Computed values

Q: What does r2SCAN give for the Mg-Hf compound MgHf8 (I4/mmm, No. 139)?
A: The shortest Hf–Hf distance is 3.08 Å and the NN Mg–Hf separation is 3.19 Å.

Q: What does r2SCAN give for the Fe-Co-Pt compound FeCoPt2 (Pmm2, No. 25)?
A: The formation energy per atom is -0.25 eV/atom.

Task: estimate the r2SCAN result for lanthanum germanide (LaGe5) (Immm, No. 71).
Answer: absorption cross section per unit volume of a small sphere in water from 400 to 700 nm 9.9 μm²/μm³ and absorption cross section per unit volume of a small sphere in water from 700 to 1350 nm 3.5 μm²/μm³

Q: What does r2SCAN give for scandium zirconium ruthenium telluride (Sc3Zr3RuTe2) (P-62m, No. 189)?
A: The unscreened intraband plasma energy is 2.50 eV, the lowest of the three principal unscreened plasma energies is 1.51 eV, the ħω of the lowest plasmon is 16.40 eV, the LSPR quality factor −ε′/ε″ (λ = 633 nm) is 0.02, the solar-weighted absorptance of an optically thick sample is 45 % and the T_lum (film thickness 10 nm) is 31 %.